First-principles data

DFT-PBEsol predicts that AgLiH2O2 [Pm] (at 12 GPa) (remark: doubtful) has a mean density of states in a window of roughly ±0.2 eV centred on E_F of 0.031 states/eV per atom.
DFT-PBE gives AlLu2O6Sc [R3, No. 146] a m_e* of 0.71 m_0.
DFT (LDA) predicts that ordered Ge0.75Si0.25 [C2/m, No. 12] (remark: without LO-TO splitting) has a highest optical phonon frequency at Γ of 469 1/cm.
DFT-PBE predicts that AuCrTe2 [P-3m1, No. 164] (-2% (11-20) biaxial strain) has a lattice parameter along the a axis of 4.287 angstrom, a lattice parameter c of 5.783 angstrom, a D_calc of 8.896 g/cm³, a mean nearest-neighbor separation of 2.801 angstrom, a shortest center-to-vertex distance in the Te coordination polyhedron of 2.770 angstrom and a maximum first-shell Te–neighbour separation r_max of 3.001 angstrom.